r2SCAN meta-GGA gives HfO2 in the antipolar Pbca structure with a cation-site Ce doping level of 12.5% (epitaxial constraint: polar phase (111), biaxial strain -2%, orientation of lowest energy for this phase, 1 SQS, Hf28Ce4O64) (remark: not checked against measurements) an energy relative to the polar Pca21 film of -11.1 meV per formula unit.
r2SCAN+rVV10 gives orthorhombic (oIII, Pca2_1) Hf0.5Zr0.5O2 with 1.56% of its oxygen sites left vacant without charge compensation (epitaxial constraint: polar phase (001), biaxial strain 0%, orientation of lowest energy for this phase, 1 SQS, Hf16Zr16O63) (remark: not checked against measurements) an energy relative to the polar Pca21 film of 0.0 meV per formula unit.
r2SCAN+rVV10 gives Hf0.5Zr0.5O2:Al,Ta (6.25 and 6.25 cat%, respectively) in the monoclinic P21/c phase (epitaxial constraint: polar phase (001), biaxial strain 0%, orientation of lowest energy for this phase, 1 SQS, Hf14Zr14Al2Ta2O64) (remark: not checked against measurements) an energy relative to the polar Pca21 film of -23.2 meV per formula unit.
DFT-LDA predicts that Ga-doped antipolar orthorhombic Pbca ZrO2 with 6.25% Ga on the cation sites and 1.56% charge-compensating O vacancies on the O sites (epitaxial constraint: polar phase (001), biaxial strain 0%, orientation of lowest energy for this phase, 1 SQS, Zr30Ga2O63) (remark: not checked against measurements) has an energy relative to the polar Pca21 film of 3.0 meV per formula unit.